Task: estimate the full matrix elements in PBEsol, on HSE06's bands result for tetragonal MgBe3Te4 (#121) (carriers: holes).
Answer: hole mobility from full matrix elements 210 cm²/(V s)

Q: What does GGA-PBEsol give for Pt4ZnSi3 (R3)?
A: The shear modulus is 31 GPa and the Young's modulus is 88 GPa.

Task: estimate the Boltzmann transport with scattering in proportion to the density of states (r²SCAN's bands fitted to HSE06's, with spin-orbit coupling) result for tetragonal GaSn2Bi (#122).
Answer: Seebeck coefficient without doping at 300 K, with scattering in proportion to the density of states -19 μV/K, Seebeck coefficient with 10²⁰ electrons per cm³ at 300 K, with scattering in proportion to the density of states -18 μV/K and Seebeck coefficient with 10²⁰ holes per cm³ at 300 K, with scattering in proportion to the density of states -11 μV/K

Task: estimate the Boltzmann equation in PET-MAD, on a structure that the potential relaxed and DFT didn't result for Ca2TiSnO6 (R3) (temperature: 300).
Answer: mean lattice thermal conductivity at 300 K by the Boltzmann equation in a learned potential 7.75 W/(m K), lattice thermal conductivity in its best direction at 300 K by the Boltzmann equation in a learned potential 8.15 W/(m K), lattice thermal conductivity in its worst direction at 300 K by the Boltzmann equation in a learned potential 6.95 W/(m K), ratio of the best direction's lattice thermal conductivity to the worst's at 300 K by the Boltzmann equation in a learned potential 1.17, mean lattice thermal conductivity with one isotope of each element at 300 K by the Boltzmann equation in a learned potential 7.82 W/(m K) and mean width of the phonons, as a share of their frequency, at 300 K by the Boltzmann equation in a learned potential 2.03 %

Task: estimate the r²SCAN+rVV10 result for tetragonal CuSi2BS6 (#122).
Answer: shear modulus 43 GPa and Young's modulus 105 GPa

Q: What does AMSET without the carriers' screening of phonons (r²SCAN's bands fitted to HSE06's, with spin-orbit coupling) give for orthorhombic NaSn3P3 (#26) (temperature: 300, bands: hse06, carriers: holes, doping: 19)?
A: The mobility of holes at 300 K by AMSET is 39 cm²/(V s), the mobility of holes at 300 K by AMSET along the second-best axis is 49 cm²/(V s), the share of polar phonons in the pure crystal's scattering of holes at 300 K is 87 %, the rate at which polar phonons scatter holes in the pure crystal at 300 K is 49.2 per ps, the mobility with 10¹⁹ holes per cm³ at 300 K by AMSET is 26 cm²/(V s) and the conductivity with 10¹⁹ holes per cm³ at 300 K by AMSET is 41 S/cm.

Task: estimate the Boltzmann equation in PET-OMat, on a structure that the potential relaxed and DFT didn't result for Pb2NiTeO6 (R3) (temperature: 300).
Answer: mean width of the phonons, as a share of their frequency, at 300 K by the Boltzmann equation in a learned potential 9.55 %

Q: What does strained cells' levels (r²SCAN, without spin-orbit coupling) give for scheelite-type RbTcO4 (#88) (temperature: 900, bands: hse06, carriers: electrons, doping: 19)?
A: The electrons' deformation potential is 0.8 eV.

Q: What does r²SCAN give for the (110) surface plane of orthorhombic Sc3InO6 (#54)?
A: The surface energy is 1.38 J/m2.

Task: estimate the an optimally tuned hybrid (PBE-based, with a spin-orbit correction) result for orthorhombic BeGeAs2 (#26).
Answer: theoretical excess of the least direct gap over the band gap, by the optimally tuned hybrid 0.47 eV

Q: What does r²SCAN give for MoAlGe2 (P42/mnm)?
A: The volume is 18.8 Å³/atom.

Task: estimate the r²SCAN result for ottemannite Sn2S3.
Answer: electronic permittivity by r2SCAN 8.61

Q: What does r²SCANh give for orthorhombic CsRb2Hf3Ge3TaO16 (#36)?
A: The electronic permittivity is 2.48, the lowest optical vibration at Γ is 16 cm⁻¹ and the highest vibration at Γ, with the longitudinal shift is 897 cm⁻¹.

Q: What does r²SCAN+rVV10 give for tetragonal ordered Ge0.75Si0.25S2 (#111)?
A: The shear modulus is 20 GPa and the Young's modulus is 50 GPa.

Task: estimate the r²SCAN+rVV10 result for the (201) surface of Ba2ThTe4 (Pbam).
Answer: surface energy 0.45 J/m2

Q: What does r²SCAN give for hexagonal RbPrCdS3 (#186)?
A: The electronic permittivity by r2SCAN is 4.78.